First-principles data

Formula	Symmetry	Case	Functional	Remark	Formation energy per atom [eV atom⁻¹]	experimental value
HfZrTiO6	P3m1	-	vdW-DF-cx	doubtful: it includes the strain energy of another functional's geometry	-3.48	-
InAlNSb	R3m	-	SevenNet-0 (machine-learned potential)	-	-0.02	-
Ta$_{2}$O$_{5}$	#65	-	SevenNet-0 (machine-learned potential)	-	-2.89	Ta2O5 (β, orthorhombic): formation enthalpy -2045.3 kJ/mol, or -3.0283 eV/atom
Ga$_{2}$NSb	#156	-	PET-OMAD-S (machine-learned potential)	-	-0.12	-
Cr$_{2}$Li$_{2}$TeO$_{6}$	#12	-	PBE+U	-	-1.93	-
VHf$_{3}$S$_{8}$	#10	-	PBE+D3(BJ)	-	-1.47	-
InSc$_{2}$YN$_{4}$	#160	-	PET-MAD-S 1.6+D3(BJ) (machine-learned potential)	-	-1.65	-
NaHS	#11	-	PBEsol+D3	-	-0.85	NaHS (II, R-3m): formation enthalpy -56.5 kcal/mol, or -0.817 eV/atom
BiCeBaNaO$_{6}$	#216	-	GGA-PBEsol	-	-2.20	-
NbTaLi$_{2}$O$_{6}$	#38	-	DFT-LDA	-	-2.80	-
Ge8SSe3Te4	C2/m	-	optB88-vdW	-	-0.21	-
Li$_{2}$SbNbO$_{6}$	#148	-	GGA-PBEsol	-	-2.15	-
LiAsSe$_{2}$	#12	started as P-1	GGA-PBEsol	-	-0.55	-
RbGaF4	I-4m2	-	PET-MAD-S 1.6 (machine-learned potential)	-	-2.93	-
In3GaTe3Se	Immm	-	DFT-LDA	doubtful: it includes the strain energy of another functional's geometry	-0.28	-
Zn$_{7}$S$_{4}$Se$_{3}$	#160	R3m order with 29% unlike pairs	GGA-PBE	-	-0.75	-
CdGeO$_{2}$I$_{2}$	#25	-	DFT-LDA	-	-1.02	-
AlSiGeNbO$_{8}$	#119	-	SevenNet-l3i5 (machine-learned potential)	-	-2.28	-
Pb$_{3}$SSe$_{2}$	#71	-	GGA-PBEsol	-	-0.53	-
Ta3WSi8	C2	-	GGA-PBEsol	-	-0.26	-
CuNiSeTe	R3m	-	GGA-PBE	doubtful: it includes the strain energy of another functional's geometry	0.07	-
Sn$_{3}$GeS$_{4}$	#8	-	GGA-PBEsol	doubtful: it includes the strain energy of another functional's geometry	-0.41	-
SbTaSe$_{4}$	#65	-	PBEsol+D3(BJ)-ATM+SOC	doubtful: it includes the strain energy of another functional's geometry	-0.24	-
V$_{2}$SeS	#12	-	MACE-MPA-0 (machine-learned potential)	-	-0.69	-